Q: What does r2SCAN+rVV10 give for a free-standing (110) slab of tetragonal (P42/nmc) ZrO$_{2}$ with 5 cation layers (orientation given in the axes of a 3.6 × 3.6 × 5.2 Å cell, both faces clean, constrained to its original symmetry) (remark: not checked against measurements; keeps its phase only while its symmetry is held)?
A: The average metal–oxygen bond distance for surface O bonded to 2 cations is 2.05 Å, the average Bader charge of 2-fold coordinated surface O is -1.27 e, the average metal–oxygen bond distance for surface O bonded to 4 cations is 2.25 Å and the average Bader charge of 4-fold coordinated surface O is -1.35 e.

Task: estimate the r2SCAN+rVV10 result for a vacuum-separated HfO$_{2}$ (001) slab containing 6 cation planes and constructed from the non-centrosymmetric orthorhombic structure (space group Pca2_1) (polar axis [001], clean surfaces, cell relaxed in plane, unrelaxed areas, surfaces named by the polarization before relaxation) (remark: not checked against measurements; the film left that phase as it relaxed, and what it became depends on the search).
Answer: mean bond length of oxygen with 2 cation neighbours on the positively polarised face 1.99 Å, average Bader charge of 2-fold coordinated O on the positive polar surface -1.25 e, mean bond length of oxygen with 3 cation neighbours on the positively polarised face 2.06 Å, average Bader charge of 3-fold coordinated O on the positive polar surface -1.30 e, mean bond length of oxygen with 4 cation neighbours on the positively polarised face 2.21 Å and average Bader charge of 4-fold coordinated O on the positive polar surface -1.37 e

Task: estimate the r2SCAN+rVV10 result for a free-standing (001) film of 6 cation layers cut from polar orthorhombic (Pca21) Hf0.5Zr0.5O2 (polar axis c, Hf and Zr in alternate planes, at -1.5% biaxial strain, bare, faces named by its polarization as cut) (remark: not checked against measurements; the film left that phase as it relaxed, and what it became depends on the search).
Answer: average bond length of 2-fold coordinated O at the negative polar surface 2.02 Å, average net Bader charge of O with 2 cation neighbors at the P− surface -1.28 e, average bond length of 3-fold coordinated O at the negative polar surface 2.05 Å, average net Bader charge of O with 3 cation neighbors at the P− surface -1.27 e, average bond length of 4-fold coordinated O at the negative polar surface 2.23 Å and average net Bader charge of O with 4 cation neighbors at the P− surface -1.36 e